formula  system  method  remark  ¹⁷O QCC (C_Q) [MHz]
a-InGaZnO4 (cooling rate 3 K/ps)  O atom (bonded to 1 Ga and 3 Zn; 3.75 Å from the defect) at an O vacancy (charge +2; the missing O was bonded to 1 In, 1 Ga and 2 Zn; nearest metals Zn at 2.1 Å, In at 2.2 Å, Zn at 2.3 Å, Ga at 2.6 Å and Ga at 3.6 Å)  HSE06 on r²SCAN geometries  such values missed their lab check; a learned potential made the glass; includes a lasting rearrangement of the glass  2.15